{"compound": "CaFCl", "space_group": "P4/nmm", "system": "V_Cl^0 center, (001)-oriented, in-plane biaxial strain of +0.75%, supercell size 24 atoms", "method": "PBEsol+D3", "maximum spin magnetic moment on a single atom [Bohr magnetons]": 0.156}
{"compound": "orthorhombic zinc monoantimonide", "system": "(010) surface plane, 3.8-Å-thick slab", "method": "DFT (PBE)", "remark": "doubtful: it includes the strain energy of another functional's geometry", "surface formation energy [J/m^2]": 0.3}
{"compound": "ordered InP0.5Sb0.5", "space_group": "Pmn21", "method": "DFT (PBE)", "ρ [g/cc]": 5.100, "mean nearest-neighbour distance [Å]": 2.649, "a-axis length [Å]": 4.450, "cell length b [Å]": 8.940, "unit cell dimension c [Å]": 6.260, "mean separation ⟨d⟩ between phosphorus and its 4 closest neighbors [Å]": 2.618}
{"compound": "ordered Na0.5Li0.5MgF3", "space_group": "Amm2", "method": "PET-MAD-S 1.6 (machine-learned potential)", "frequency of the highest optical mode at Γ in the computed cell [1/cm]": 508.7}
{"compound": "ordered Ga0.2Al0.8As0.6Sb0.4", "space_group": "R3m", "system": "(11-20) surface plane, 6.3-Å-thick slab", "method": "PET-OMat-S (machine-learned potential)", "surface formation energy [J/m^2]": 0.6}
{"compound": "Pb3Br4Cl2", "system": "sheet", "method": "hybrid DFT (HSE06)", "calculated band gap [eV]": 3.8}
{"compound": "Si5C3", "system": "isolated sheet", "method": "DFT (LDA)", "remark": "doubtful: the cell and its end members may not have kept one structure", "ΔE_mix vs. isostructural 2D C and 2D Si [meV atom⁻¹]": 254.2}
{"compound": "SiMoN2H4", "space_group": "Amm2", "system": "sheet, 2 layers", "method": "HSE06@PBE", "calculated band gap [eV]": 3.0}
{"compound": "SnSi2Ge3", "space_group": "P3m1", "method": "rev-vdW-DF2", "density of states within about 0.2 eV of the Fermi energy [states/eV per atom]": 0.054}
{"compound": "WTiSi2", "space_group": "P-6m2", "system": "(010) surface, 5.9 Å film", "method": "DFT (r2SCAN)", "density of states within about 0.2 eV of the Fermi energy [states/eV per atom]": 0.826}
{"compound": "RhRu2", "space_group": "C2/c", "method": "LDA (VWN)", "density of states within about 0.2 eV of the Fermi energy [states/eV per atom]": 0.831}
{"compound": "YScN2", "system": "(110) film, about 10 Å thick ({100} on the underlying cubic axes), with Al for the outermost Y", "method": "DFT (PBE)", "CBM depth below vacuum [eV]": 4.2}